Computed values

[r2SCAN meta-GGA] nickel zinc antimonide Ni12ZnSb3 (P4/mmm): computed electronic band gap Eg with SOC included = 0.00 eV
[r2SCAN meta-GGA] titanium iridium nitride Ti3IrN (Cmcm): computed electronic band gap Eg with SOC included = 0.00 eV
[HSE06 hybrid DFT] Zr3Pd4Bi4 intermetallic (Pm): computed electronic band gap Eg with SOC included = 0.00 eV
[HSE06 hybrid DFT] rubidium thallium lanthanum sulfide Rb4TlLa3S8 (R-3m): computed electronic band gap Eg with SOC included = 1.17 eV
[r2SCAN meta-GGA] V2Ir3Pt3 intermetallic (P-6m2): computed electronic band gap Eg with SOC included = 0.00 eV
[r2SCAN meta-GGA] yttrium iridium germanide Y2Ir3Ge (P63/mmc): computed electronic band gap Eg with SOC included = 0.00 eV
[r2SCAN meta-GGA] La3RhPt2In3 intermetallic (P-62m): computed electronic band gap Eg with SOC included = 0.00 eV
[r2SCAN meta-GGA] Au5Ge2Sb2 (C2/m): computed electronic band gap Eg with SOC included = 0.00 eV
[r2SCAN meta-GGA] BaPdGaSn intermetallic (R3m): computed electronic band gap Eg with SOC included = 0.00 eV
[r2SCAN meta-GGA] Pt2VAl intermetallic (P4/mmm): computed electronic band gap Eg with SOC included = 0.00 eV
[r2SCAN meta-GGA] Zr4InSbN2 (P-6m2): computed electronic band gap Eg with SOC included = 0.00 eV
[r2SCAN meta-GGA] BaAu12Ga6 (R-3m): computed electronic band gap Eg with SOC included = 0.00 eV
[r2SCAN meta-GGA] Hf5FeSb2 (I4/mcm): computed electronic band gap Eg with SOC included = 0.00 eV
[r²SCAN+rVV10] thallium molybdenum selenide TlMo3Se3 (P63/m): computed electronic band gap Eg with SOC included = 0.00 eV; vs expt.: band gap 0 eV (Fe3Te3Tl type, a metal, no gap)
[r2SCAN meta-GGA] ScRhAu4 intermetallic (C2/m): computed electronic band gap Eg with SOC included = 0.00 eV
[r2SCAN meta-GGA] calcium gold silicide Ca2Au5Si (I4mm): computed electronic band gap Eg with SOC included = 0.00 eV
[r2SCAN meta-GGA] Hf4WZn3 intermetallic (P4/mmm): computed electronic band gap Eg with SOC included = 0.00 eV
[r²SCAN+rVV10] PbCm2Br2 (P-3m1): computed electronic band gap Eg with SOC included = 0.16 eV
[r2SCAN meta-GGA] tantalum vanadium silicide Ta2VSi6 (C222): computed electronic band gap Eg with SOC included = 0.00 eV
[HSE06 hybrid DFT] AgZnSb (C2/m): computed electronic band gap Eg with SOC included = 0.00 eV
[r2SCAN meta-GGA] Ti6C4Sb (Cmcm): computed electronic band gap Eg with SOC included = 0.00 eV
[r2SCAN meta-GGA] HfZrNi2Cu2Al2 (P-4m2): computed electronic band gap Eg with SOC included = 0.00 eV
[r2SCAN meta-GGA] CaMgPtIn (Cmc21): computed electronic band gap Eg with SOC included = 0.00 eV
[r2SCAN meta-GGA] titanium tantalum boride Ti3Ta2B6 (Cmmm): computed electronic band gap Eg with SOC included = 0.00 eV